Computed values

BaMgTe2 (space group Pnma, #62) by r2SCAN+rVV10 → m*_DOS (electrons) 0.43 m₀, effective density of states at the conduction band edge at room temperature 7e+18 per cm³, energy separation between the two lowest conduction bands 0.48 eV, hole effective mass m_h* 0.52 m₀, m_dh* 1.9 m₀, effective density of states in the valence band at room temperature 6.5e+19 per cm³
Ba2Ni(BO3)2 (space group R-3m, #166) by r2SCAN+U → formation enthalpy -2.72 eV/atom
InVMo2O8 (space group P-3m1, #164) by r2SCAN+U → energy offset ΔE to the next same-spin valence band 0.02 eV
Na3UGe2Te6 (space group C2/m, #12) by r2SCAN+rVV10 → electron effective mass m* 6.10 m₀
Co(C4H6N8)(N3)2 (space group P-1, #2) by r2SCAN+rVV10 → C24 22.4 GPa, C25 3.0 GPa, C26 3.1 GPa, C34 23.5 GPa, C35 -0.9 GPa, C36 1.6 GPa
CuAl (space group P-6m2) by r²SCAN → mean Cu Bader volume 16.2 Å3, mean Al Bader volume 10.3 Å3
Y6PdSb2 (space group P-62m, #189) by r2SCAN+rVV10 → magnetic moment at the Pd site 0.10 Bohr magnetons
Rh4AuZn5 (space group P4/mmm, #123) by r²SCAN → L* 79, CIE 1976 a* coordinate 0.00, colour coordinate b* 0.00, CIELAB chroma C* 0.00
MgPd6Pt (space group Fm-3m) by r²SCAN → interband imaginary permittivity ε″ at 3 eV 9.2, interband imaginary permittivity ε″ at 5 eV 5.1
Np2Co2In (space group P4/mbm, #127) by r²SCAN → absolute value of the spin moment μ_S at the Np site (SOC included) 3.21 Bohr magnetons, absolute value of the spin moment μ_S at the Co site (SOC included) 1.22 Bohr magnetons, spin contribution to the total magnetic moment with SOC 5.60 μB per formula unit
B2 HfCo (space group Pm-3m, #221) by r²SCAN → L* 71, CIE 1976 a* coordinate 1, colour coordinate b* -6, CIELAB chroma C* 6
Sr2Pd6InSb (space group C2/m, #12) by r²SCAN → maximum ρλ over the transport axes 31.1 ×10⁻¹⁶ Ω m²
Ta5Nb4In2 (space group C2/m, #12) by r²SCAN → reflectivity for light of wavelength 450 nm 49 %, reflectivity for light of wavelength 550 nm 55 %, reflectivity for light of wavelength 633 nm 58 %, reflectivity for light of wavelength 650 nm 58 %
Co5IrTe12 (space group C2/m) by r2SCAN+rVV10 → NN Co–Te separation 2.53 angstrom, NN Ir–Te separation 2.64 angstrom
MgZnSn2 (space group P4/mmm) by r²SCAN → mean atomic volume 22.2 A^3/atom
BiFePaO5 (space group C2/c, #15) by r2SCAN+U → energy offset ΔE to the next same-spin valence band 0.48 eV